Simulation summary

- CaF$_2$ (calcium fluoride) in Fm-3m, Al interstitial migration, path: the lowest for long-range travel, charge +1: r2SCAN (remark: a rival form or path lies close; not checked against measurements) lowest eigenvalue of the saddle-point elastic dipole tensor relative to the orientation-averaged ground state (positive for lattice expansion) -3.5 eV, intermediate principal value of the saddle-point elastic dipole tensor relative to the orientation-averaged ground state (positive = expansive) -2.7 eV, max. principal value of the migration dipole tensor, transition state minus orientational average of the ground state (> 0 for expansion) 11.6 eV
- wurtzite BeO in P63mc, Mo migration by the interstitial mechanism, path: the lowest for long-range travel within one plane, charge +2: r2SCAN (remark: the supercell may bias an open shell's anisotropy; not checked against measurements) lowest eigenvalue of the saddle-point elastic dipole tensor relative to the orientation-averaged ground state (positive for lattice expansion) -8.7 eV, intermediate principal value of the saddle-point elastic dipole tensor relative to the orientation-averaged ground state (positive = expansive) -3.3 eV, max. principal value of the migration dipole tensor, transition state minus orientational average of the ground state (> 0 for expansion) 8.7 eV